First-principles data

Calculations on Cd2Zn (space group C2/m) (at the lattice parameters of Au2Zn) with DFT (r2SCAN) yield a density of states within about 0.2 eV of the Fermi level of 0.282 states/eV per atom and a mean Fermi velocity of 13.70 10⁵ m/s.
With DFT (r2SCAN), we obtain for W (wolfram) (space group P6/mmm) a density of states within about 0.2 eV of the Fermi level of 1.250 states/eV per atom and a mean Fermi velocity of 3.673 10⁵ m/s.
Calculations on Se6Sn2Ti (space group C2/m) (-2% biaxial strain parallel to (001)) with rVV10 yield a density of states within about 0.2 eV of the Fermi level of 0.374 states/eV per atom, an energy relative to the unstrained cell of 5.106 meV/atom and a mean in-plane stress, positive in tension of -1.575 GPa.
With DFT (PBEsol), we obtain for CuGaLaSr (space group F-43m) (at the lattice parameters of CaLaCuGa) a density of states within about 0.2 eV of the Fermi level of 0.619 states/eV per atom, a mean Fermi velocity of 4.972 10⁵ m/s, a Drude plasma energy (mean over directions) of 4.471 eV and a resistivity times mean free path, ρλ (mean over directions) of 13.90 10⁻¹⁶ Ω m².